HSE06 ΔSCF on r²SCAN geometries gives a Zn atom (with a share of the trapped electrons; neighbours O at 1.95, 1.99 and 2.04 Å; nearest metal Zn at 2.47 Å; 1.82 Å from the defect) at an O vacancy (charge 0; the missing O was bonded to 1 Ga and 3 Zn; nearest metals Ga at 1.6 Å, Zn at 1.8 Å, Zn at 1.8 Å, Zn at 3.1 Å and Ga at 3.4 Å) in amorphous InGaZnO4 quenched at 3 K/ps (remark: not checked against measurements; a learned potential made the glass) a core-level Zn 2p binding-energy shift (relative to its element's mean in the defect-free film) of 0.09 eV.
HSE06 ΔSCF on r²SCAN geometries predicts that a Zn atom (neighbours O at 1.88, 1.94, 1.99 and 2.17 Å; nearest metal Zn at 2.91 Å; 2.65 Å from the defect) at an O vacancy (charge +2; the missing O was bonded to 2 Ga and 1 Zn; nearest metals Zn at 2.7 Å, Ga at 2.7 Å, Ga at 3.1 Å, Zn at 3.7 Å and Ga at 3.8 Å) in amorphous Ga-Zn oxide (Ga:Zn = 1:1) (remark: not checked against measurements; a learned potential made the glass; without the cell's charged background, about 0.2 eV higher per unit of positive charge) has a core-level Zn 2p binding-energy shift (relative to its element's mean in the defect-free film) of 0.21 eV.
HSE06 ΔSCF on r²SCAN geometries predicts that a Zn atom (neighbours O at 1.92, 1.93 and 2.02 Å; H at 1.60 Å; nearest metal Zn at 2.64 Å; 1.6 Å from the defect) at an O vacancy holding two H (charge +2; as one H on metal and a hydroxyl; the missing O was bonded to 2 In and 2 Zn; nearest metals Zn at 1.8 Å, Zn at 2.3 Å, In at 2.5 Å, In at 2.6 Å and Zn at 2.8 Å) in a-InZnO (In:Zn = 1:3) (remark: not checked against measurements; a learned potential made the glass; without the cell's charged background, about 0.2 eV higher per unit of positive charge) has a core-level Zn 2p binding-energy shift (relative to its element's mean in the defect-free film) of 0.32 eV.
r²SCAN ΔSCF gives a Zn atom (neighbours O at 1.91, 2.02, 2.14 and 2.22 Å; H at 1.76 Å; nearest metal Zn at 2.72 Å; 1.76 Å from the defect) at interstitial H (charge -1; as H on metal; nearest metals Zn at 1.8 Å, In at 1.9 Å, Zn at 3.0 Å, Zn at 3.1 Å and In at 3.2 Å) in amorphous In-Ga-Zn oxide (In:Ga:Zn = 4:2:3) (remark: not checked against measurements; a learned potential made the glass; usually not the lowest form at this charge; without the cell's charged background, about 0.2 eV higher per unit of positive charge) a core-level Zn 2p binding-energy shift (relative to its element's mean in the defect-free film) of -0.35 eV.
PBEsol ΔSCF on r²SCAN geometries gives Mg on Zn's site next to a vacancy of Zn in wurtzite ZnO (P63mc) (charge -2, atom: Zn with 4 O at 1.88 to 2.05 Å, 3.2 Å from the defect) (remark: such values missed their lab check, which had only other elements) a core-level Zn 2p binding-energy shift (relative to the perfect crystal) of -0.94 eV.
HSE06 ΔSCF on r²SCAN geometries predicts that a Zn atom (with a share of the trapped electrons; neighbours O at 1.95, 2.05 and 2.42 Å; nearest metal In at 2.73 Å; 3.73 Å from the defect) at interstitial H (charge -1; as a hydroxyl; nearest metals Ga at 2.3 Å, Ga at 2.8 Å, In at 2.9 Å, Zn at 2.9 Å and In at 3.3 Å) in a-InGaZnO (In:Ga:Zn = 2:2:1) (remark: not checked against measurements; a learned potential made the glass; metals trap two of the electrons, and in HSE06 such forms are almost never as stable as charge +1; includes a lasting rearrangement of the glass; without the cell's charged background, about 0.2 eV higher per unit of positive charge) has a core-level Zn 2p binding-energy shift (relative to its element's mean in the defect-free film) of -0.30 eV.
r²SCAN ΔSCF gives a Zn atom (with a share of the trapped electrons; neighbours O at 1.97, 2.00 and 2.01 Å; nearest metal Zn at 2.60 Å; 3.12 Å from the defect) at an O vacancy holding one H (charge -1; as H on metal; the missing O was bonded to 1 Ga and 3 Zn; nearest metals Ga at 1.7 Å, Zn at 2.0 Å, Zn at 2.7 Å, Zn at 3.1 Å and Zn at 3.2 Å) in a-InGaZnO (In:Ga:Zn = 1:3:6) (remark: not checked against measurements; a learned potential made the glass; it may ionize in a larger cell; metals trap two of the electrons, and in HSE06 such forms are almost never as stable as charge +1; without the cell's charged background, about 0.2 eV higher per unit of positive charge) a core-level Zn 2p binding-energy shift (relative to its element's mean in the defect-free film) of -0.75 eV.
r²SCAN ΔSCF predicts that a Zn atom (neighbours O at 1.94, 2.01 and 2.04 Å; H at 1.67 Å; nearest metal Ga at 2.85 Å; 1.67 Å from the defect) at interstitial H (charge -1; as H on metal; nearest metals Zn at 1.7 Å, Ga at 1.9 Å, Ga at 2.5 Å, Ga at 2.8 Å and Zn at 3.1 Å) in a-InGaZnO (In:Ga:Zn = 1:2:1) (remark: not checked against measurements; a learned potential made the glass; usually not the lowest form at this charge; includes a lasting rearrangement of the glass; without the cell's charged background, about 0.2 eV higher per unit of positive charge) has a core-level Zn 2p binding-energy shift (relative to its element's mean in the defect-free film) of 0.28 eV.